- Hf4Nb5H7 in I4mm: r²SCAN net magnetic moment μ 0.00 μB per atom
- Na2SrPb in P63/mmc: HSE06 with spin-orbit coupling energy gap E_g from HSE06 with spin-orbit interaction 0.20 eV, E_inv (HSE06, negative for inverted bands) -1.24 eV
- Li2PdSn2 in P-3m1: PBEsol formation energy from the elements -0.51 eV per atom
- ordered Ga0.5Al0.5ICl in C2: r2SCAN+D4 ρ 3.44 g/cm^3
- K3BF6 in Fm-3m: r²SCAN theoretical smallest direct gap 7.48 eV
- BaPbGa4O8 in Imm2: HSE06 theoretical smallest direct gap 4.95 eV, ρ 5.96 g/cm^3, energy relative to the most stable decomposition products 14 meV atom⁻¹
- KBaInAs2 in Ima2: an optimally tuned hybrid (PBE-based, with a spin-orbit correction) theoretical optimally tuned hybrid-functional separation between the lowest direct gap and the fundamental gap 0.00 eV
- Nb2TcB2 in P4/mbm: isotropic Eliashberg theory in PBEsol superconducting T_c within the isotropic approximation to Eliashberg theory 2.2 K
- NiSeS in P213, double counting: following, kelvin: 600: PBEsol+DMFT at 600 K, paramagnetic DMFT gap in the paramagnetic phase 0.0 eV, DMFT mass renormalization 1.7, DMFT Sommerfeld coefficient C_el/T per formula unit 10.2 mJ/(mol K²), largest long-time local moment (z component, paramagnetic DMFT) 0.3 μB, largest instantaneous local magnetic moment along one axis from DMFT 1.08 μB
- PtAu3Al8 in Pm-3m: r²SCAN V/N 17.9 Å³ per atom
- NbMo2Al in P4_2/mmc: r²SCAN net magnetic moment μ 0.00 μB per atom
- LaYOs4 in F-43m: r²SCAN V/N 18.6 Å³ per atom
- Li2Hg2In in P4/mbm: r²SCAN width of the photon-energy range with indefinite permittivity 0.00 eV, C* 5, lightness in CIE L*a*b* colour space 89, a* (redness/greenness) 4, CIE b* 3, minimum plasma energy over polarizations 6.50 eV
- CaSn(BO3)2 in R-3, gap: HSE06, wavelength: 589, thickness: 500: r2SCAN with independent particles and HSE06's gap, where absorption reaches 1 per μm (remark: by direct transitions alone, 0.38 eV above the indirect gap) photon energy at which the absorption coefficient reaches 1 μm⁻¹ 6.26 eV
- Cs4ZnGe3Cl12 in R3m: r2SCAN+rVV10 (remark: without LO-TO splitting) highest phonon wavenumber at q = 0 (without LO–TO splitting) 302 1/cm
- Sr2ZnN2 in I4/mmm: r²SCAN formation energy from the elements -0.72 eV per atom